Task: estimate the r2SCAN result for a Zn atom (bonded to 4 O; 2.74 Å from the defect) at an O vacancy (charge +2; the missing O was bonded to 2 In and 2 Zn; nearest metals In at 2.4 Å, In at 2.7 Å, Zn at 2.7 Å, Zn at 2.7 Å and Zn at 2.7 Å) in a-InZnO (In:Zn = 1:1) (remark: not checked against measurements; a learned potential made the glass; without the cell's charged background, about 0.2 eV higher per unit of positive charge; with the core hole its sign may differ).
Answer: initial-state Zn 1s binding energy relative to the average for zinc in the defect-free film 0.14 eV and ΔEB(Zn 1s, initial state) with respect to the same site in the defect-free cell 0.03 eV

Task: estimate the r²SCAN on r²SCAN+rVV10 geometries result for a C atom (bonded to O and 2 C) of intact adsorbed hexafluoroacetylacetone (enol) on hydroxylated monoclinic HfO2(-111), with 2.3 terminal OH, 2.3 bridging OH and 2.3 H2O per nm² (coverage 0.76 per nm²) (remark: at best metastable, as a reacted form is lower; a bond of the surface opens).
Answer: Bader effective charge of carbon in the ground state 0.85 e, Bader charge on core-ionised C, counting the hole's positive charge -0.32 e and ΔN_Bader of the adsorbate (core-hole state minus ground state, overestimates charge transfer) 0.24

Task: estimate the PBEsol on r²SCAN geometries result for K on Nb's site in NbSi2 (P6222) (rich limits set by the pure elements or spontaneous vacancies, ignoring other compounds) (remark: not checked against measurements).
Answer: defect formation energy of dissolved K, Nb-rich chemical potentials, bulk K reference 6.93 eV and defect formation energy of dissolved K, Si-rich chemical potentials, bulk K reference 4.95 eV

Task: estimate the r²SCAN+rVV10 result for one triplet O2 molecule in amorphous ZrO2 (at one cell's bottleneck, centred 0.95 Å from the nearest atom of the undisturbed glass, closest contact O to Zr 2.18 Å) (remark: not checked against measurements; a learned potential made the glass; bonds of the glass change; the search can miss sites where the gas takes an electron or reacts; for the intact gas, which may also react with the glass; the gas reacts beyond the saddle; a structure isn't fully relaxed; the gas is partly an ion, which semilocal DFT favours; some of the gas's spin passes to the glass; the top is approximate, as no saddle converged).
Answer: activation energy of permeability (peak of the lowest-barrier path across the glass, gas-phase reference) 3.04 eV, Ea for diffusion (highest transition state on the easiest route through the glass vs. the most stable site) 2.25 eV and ΔE_ZPE for the barrier to permeation 0.05 eV

Q: What does G0W0@ωB97X-D3(BJ)//ωB97X-D3(BJ) give for gaseous Cu(thd) (name: (2,2,6,6-tetramethyl-3,5-heptanedionato)copper) (remark: not checked against measurements)?
A: The ionization energy of occupied level 1, counted from the highest, degenerate levels grouped is 7.9 eV, the ionization energy of occupied level 2, counted from the highest, degenerate levels grouped is 8.3 eV, the ionization energy of occupied level 3, counted from the highest, degenerate levels grouped is 9.1 eV, the ionization energy of occupied level 4, counted from the highest, degenerate levels grouped is 9.3 eV, the ionization energy of occupied level 5, counted from the highest, degenerate levels grouped is 9.6 eV and the ionization energy of occupied level 6, counted from the highest, degenerate levels grouped is 10.4 eV.

Task: estimate the optB88-vdW//rev-vdW-DF2 result for (CH3)2NNH2 adsorbed on Mo(110) precovered with 1.1 PhMe per nm² (in-plane cell area 1.75 nm²) (remark: the same calculation in rev-vdW-DF2 missed its lab check on clean surfaces).
Answer: Ead (negative = bound) -1.57 eV

Q: What does rev-vdW-DF2 give for the reaction Rh(acac)(cod)* → Rh(cyclo[CCH2CH2CHCHCH2CH2CH])(acac)* + H* on Rh(211) precovered with 7.9 O per nm² (1.78 nm² cell, acac: acetylacetonate, cod: 1,5-cyclooctadiene) (remark: this method missed its lab check on clean surfaces' barriers; the surface itself rearranges; any barrier to entering the layer is left out)?
A: The transition-state level on the energy profile, with the gas-phase reactant as zero is -0.63 eV.

Task: estimate the PBEsol result for perovskite SrZrO₃ with 2 Er substituting for Zr and 1 O vacancy per 8 formula units (most stable configuration found, fully relaxed, Pm symmetry, pseudocubic a ≤ b ≤ c, clamped single-domain values at 0 K) (remark: the same calculation in r2SCAN+rVV10 missed its lab check; the cell is polar, so this may be a frozen ferroelectric's response).
Answer: smallest principal static dielectric constant εs,min 28.0, middle eigenvalue of the static dielectric tensor 30.9 and maximum static dielectric eigenvalue ε_max 40.1

Task: estimate the PBEsol result for antisite disorder in cobalt aluminide (No. 221) (degree of long-range order 0.51 on a scale from 0 (random) to 1 (ordered), ferromagnetic initial guess) (remark: a cell changed shape, which a film might not allow).
Answer: minimum interatomic distance r_min for Al-Al pairs 2.45 Å, minimum interatomic distance r_min for Al-Co pairs 2.27 Å and minimum interatomic distance r_min for Co-Co pairs 2.26 Å

Q: What does LAK with a full core hole on r²SCAN geometries give for an O atom (neighbours Zn at 2.00 Å (which has 5 O), Zn at 2.02 Å (5 O), In at 2.14 Å (6 O), In at 2.21 Å (6 O)) in amorphous oxide with a metal composition of In:Ga:Zn = 2:3:1 (quenched, defect-free, sample ID 5, 1 eV broadening applied, energy calibrant: measured ZnO peak) (remark: not checked against measurements; a learned potential made the glass)?
A: The O K-edge XAS peak cross-section (1st of 3 peaks) is 0.70 Mb, the maximum cross-section σ_max of O K-edge absorption peak 2 of 3 is 0.87 Mb and the O K-edge XAS peak height (absolute cross section, 3rd of 3 peaks) is 0.58 Mb.

Task: estimate the rev-vdW-DF2 result for SiFI₂ adsorbed on silicon-terminated ZrSi₂(021) (lattice axes c < a < b) (remark: this method missed its lab check).
Answer: ΔE_form (ref. HF(g), SiH₄(g), HI(g), H₂(g)) -3.82 eV

Q: What does PBEsol give for vacancy-compensated layered hexagonal AlN (buckling fixed at zero, 12.5 cation% Ca, 4.17% of N sites vacant) (unstressed, disorder represented by a single Al₄₂Ca₆N₄₆ quasirandom cell) (remark: not checked against measurements)?
A: The ΔE vs. wurtzite (B4) is 148.4 meV per formula unit.

Task: estimate the PBEsol on HSE06 geometries result for a defect pair of a Hf substitutional on Si and a F substitutional on O in α-quartz silicon dioxide (charge 0, spin 1/2, about C1 symmetry, nucleus: O with 2 Si at 1.62 Å, 1.62 Å from the atom with the most spin, the lower in isotropic coupling's size of 2 such) (remark: this charge is never the stable one).
Answer: isotropic ¹⁷O hyperfine constant A_iso -45.7 MHz, axial component of the ¹⁷O hyperfine tensor, (A∥ − A_iso)/2 -4.05 MHz, nuclear quadrupole coupling constant of ¹⁷O -5.26 MHz and ∫(ρ↑ − ρ↓) dV over the atom's Voronoi cell 0.030 electrons

Q: What does r2SCAN give for vacancy-mediated Ga diffusion in dititanium nitride (No. 136) (substituting for Ti, as a complex with a vacant Ti site)?
A: The local magnetic moment on Ga in the transition state is 0 μ_B, the defect relaxation volume in the saddle-point configuration is -0.6 Å3 and the nearest gallium-nitrogen distance at the transition state is 2.08 Å.

Q: What does HSE06 give for a Ta substitutional on Al in ordered In₀.₅Al₀.₅P (No. 115) (remark: a charge may not be stable)?
A: The lowest stable charge state is -1 e.

Task: estimate the r2SCAN result for In2O3 (Ia-3) with Br on 1.04% of the O sites (4.8×10²⁰ cm⁻³) (periodic array of neutral dopants, at the undoped r2SCAN lattice, no spin-orbit coupling) (remark: the same calculation in HSE06 missed its lab check).
Answer: computed dopant-induced band-gap change ΔEg between host-derived band edges 0.005 eV

Q: What does B3LYP-D4/C-PCM give for the third saddle point on the path for oxidation of the In-P bond of the In(OH)₂(H₂O)-PH₂ cluster (InP model) by H₂O₂ in water (1 further explicit water, etchant at 1 mol/L, multistep oxidation; at this point: 2 H transfers)?
A: The internuclear distance of the scissile In–P bond to the leaving group is 2.587 Å and the magnitude of the imaginary frequency ν‡ is 813 1/cm.

Q: What does harmonic transition-state theory on optB88-vdW//rev-vdW-DF2 give for CuI(ads) → Cu(ads) + I(ads) on θ-phase CuAl₂(001), Al termination, Al precoverage 15.7 nm⁻² (in-plane cell area 1.46 nm²) (remark: the same calculation in rev-vdW-DF2 missed its lab check on clean surfaces' barriers; the surface itself rearranges; an adsorbed state may be short-lived)?
A: The log10 of the reverse rate constant in s⁻¹ at 300 °C, per site at unit coverages is 10.5.

Q: What does r²SCAN+rVV10 give for rutile TiO₂:Zn (1 Zn_Ti + 1 Zn_i per 16 f.u.) (lowest-energy configuration found, relaxed to zero stress, space group Cm) (remark: not checked against measurements; the rutile cell can't hold a distortion that may lower it)?
A: The effective number of neighbours coordinating zinc is 4.7 and the maximum atomic displacement of O relative to its ideal position is 0.22 Å.

Task: estimate the r2SCAN result for a Zn atom (bonded to 4 O; 3.82 Å from the defect) at an O vacancy (charge 0; the missing O was bonded to 3 In and 1 Ga; nearest metals Ga at 1.5 Å, In at 2.2 Å, In at 2.2 Å, In at 2.8 Å and In at 3.6 Å) in amorphous oxide with a metal composition of In:Ga:Zn = 10:1:1 (remark: not checked against measurements; a learned potential made the glass; the structure isn't a minimum in HSE06; includes a lasting rearrangement of the glass; with the core hole its sign may differ).
Answer: initial-state Zn 1s binding energy relative to the average for zinc in the defect-free film 0.15 eV and ΔEB(Zn 1s, initial state) with respect to the same site in the defect-free cell -0.19 eV

Task: estimate the RPBE//r²SCAN+rVV10 result for the ligand transfer F* + TiCl4 → Cl* + TiFCl3, which hands Cl to a top Sc atom (originally bonded to 5 F) on 5-coordinated surface site of ScF₃ (100) (surface area of 1.62 nm² per cell) (remark: not checked against measurements).
Answer: initial-state adsorption energy E_ads (negative values indicate binding) 0.05 eV, overall reaction energy, separated reactants to separated products 0.08 eV, energy of the adsorbed products relative to the separated reactants, before desorption 0.29 eV and desorption energy (E_des) of the gas-phase product -0.21 eV

Q: What does r2SCAN give for HfO₂:Al,W (12.5 and 6.25 cat%, respectively) in the monoclinic P21/c phase (unstressed, disorder represented by a single Hf₂₆Al₄W₂O₆₄ quasirandom cell) (remark: not checked against measurements)?
A: The mean high-frequency relative permittivity is 4.53.

Q: What does LAK with a full core hole on r²SCAN geometries give for an O atom (neighbours Ga at 1.81 Å (which has 4 O), Zn at 1.95 Å (4 O), Zn at 1.95 Å (4 O)) in amorphous oxide with a metal composition of In:Ga:Zn = 1:1:4 (quenched, defect-free, sample ID 5, 1 eV broadening applied, energy calibrant: measured ZnO peak) (remark: not checked against measurements; a learned potential made the glass)?
A: The O K-edge XAS peak cross-section (1st of 3 peaks) is 1.03 Mb, the maximum cross-section σ_max of O K-edge absorption peak 2 of 3 is 0.50 Mb and the O K-edge XAS peak height (absolute cross section, 3rd of 3 peaks) is 0.48 Mb.

Task: estimate the DD-PBE0 on HSE06 geometries result for a defect pair of a N substitutional on O and a F substitutional on O in cubic yttria (No. 206) (charge -1, spin 1/2, about C1 symmetry, nucleus: Y with 6 O at 2.24 to 2.38 Å, 3.82 Å from the atom with the most spin) (remark: this charge is never the stable one).
Answer: ∫(ρ↑ − ρ↓) dV over the atom's Voronoi cell 0.141 electrons

Q: What does PBE0-D3(BJ)//ωB97X-D3(BJ) give for an intermediate in the insertion NbF₅(g) + SiHCl(g) → Nb(SiHClF)F₄(g) (off-pathway species, S = 0, with both reactant-side and product-side bonds) (remark: not checked against measurements)?
A: The enthalpy minus the summed enthalpies of the isolated reactants, all at 298 K is -86.2 kJ/mol.

Task: estimate the r²SCAN on HSE06 geometries result for a defect pair of a W substitutional on Hf and a Ga substitutional on Hf in ordered Hf₀.₅Zr₀.₅O₂ (No. 7) (polar orthorhombic phase, Hf and Zr in alternate (001) planes, charge -2, spin 3/2, about C1 symmetry, nucleus: O with 1 Zr at 2.11 Å, 1 Hf at 2.12 Å and 1 W at 2.12 Å, 2.12 Å from the atom with the most spin) (remark: the sign means little, as η is near 1).
Answer: nuclear quadrupole coupling constant of ¹⁷O 1.98 MHz

Q: What does rev-vdW-DF2 on r²SCAN+rVV10 geometries give for one triplet O2 molecule in HfAl₂O₅ with an amorphous structure (lowest-energy solute site in one amorphous cell, centred 0.75 Å from the nearest atom of the solute-free host, minimum solute–host separation r(O–Al) = 2.02 Å) (remark: not checked against measurements; a learned potential made the glass; bonds of the glass change; the search can miss sites where the gas takes an electron or reacts; the gas is partly an ion, which semilocal DFT favours; some of the gas's spin passes to the glass)?
A: The incorporation energy E_inc (free-gas reference, negative means bound) is 0.26 eV.

Q: What does rev-vdW-DF2 give for the transfer of one chlorine atom from SiH₃Cl* to the surface, leaving SiH₃*, on CoSi(100) (Co/Si-terminated, 3.4 preadsorbed CO/nm²) (in-plane cell area 1.17 nm²) (remark: this method missed its lab check on clean surfaces' barriers; the barrier may be too high, as the path starts above the reactants' lowest state; the clean surface's value is doubtful)?
A: The transition-state destabilisation relative to the clean surface, both energies referenced to the gas (positive = less stable) is -0.02 eV.

Task: estimate the RPBE//rev-vdW-DF2 result for the reaction Ru(EtCp)(dmpd)(g) + 9 CH3OH(g) → Ru(s) + 9 CO(g) + 14 CH4(g) (dmpd: 2,4-dimethylpentadienyl) (remark: this method missed its lab check, putting depositions too far uphill).
Answer: electronic contribution to the reaction energy -3.26 eV, reaction free energy at 200 °C with each gas at 1 bar -13.35 eV, reaction free energy at 300 °C with each gas at 1 bar -15.16 eV and reaction free energy at 400 °C with each gas at 1 bar -16.94 eV

Q: What does PBEsol on r²SCAN+rVV10 geometries give for a shorted capacitor of wurtzite Al0.67Sc0.33N (0001) between Mo(110) electrodes (8 cation planes thick, ordered alloy with zigzag chains of the rarer cation, bcc Mo strained to fit the film, abrupt single-domain model, polarized from bottom to top, with one N vacancy in the layer of cation plane 3 from the bottom, one per 83 Å², neutral cell) (remark: not checked against measurements)?
A: The energy of vacancy formation (uncorrected, N₂ reservoir at 0 K) is 4.20 eV.

Task: estimate the r2SCAN result for He at an interstitial site in titanium (No. 194) (ground-state configuration, He adjacent to 3 Ti).
Answer: lowest of the three local vibrational mode energies of He (host atoms fixed) 46 meV, intermediate ħω of the three localized He modes in a rigid host lattice 86 meV and ħω_max of the three He modes (fixed host) 86 meV

Task: estimate the ωB97M-V/C-PCM//B3LYP-D4 result for the aqueous oxidation of the Si-Si bond of SiHF-Si on an edge of a ten-atom cage cut from silicon and capped with H, as on a (100) face (a cluster model of silicon) by peracetic acid with HF (3 further explicit waters, etchant at 1 mol/L, its parts already together, multistep oxidation) (remark: this method missed its lab check; in ωB97M-V/SMD it lies below a neighboring minimum, so is no barrier from that side).
Answer: Gibbs free energy of the first transition state (Si-O bond formation and H transfer) relative to the separated reactants at 25 °C 55.4 kJ/mol